Task: estimate the r2SCAN, with faces that a learned potential relaxed and DFT didn't result for ScZr2Rh2 (space group I4/mmm).
Answer: nanoparticle formation energy ΔE<sub>f</sub> at a size of 5 nm, using slab models relaxed only with a machine-learned interatomic potential -0.488 eV per atom

Q: What does r2SCAN, with faces that a learned potential relaxed and DFT didn't give for Mn<sub>6</sub>Sn<sub>2</sub>B (space group P-62m)?
A: The nanoparticle formation energy ΔE<sub>f</sub> at a size of 5 nm, using slab models relaxed only with a machine-learned interatomic potential is 0.123 eV per atom.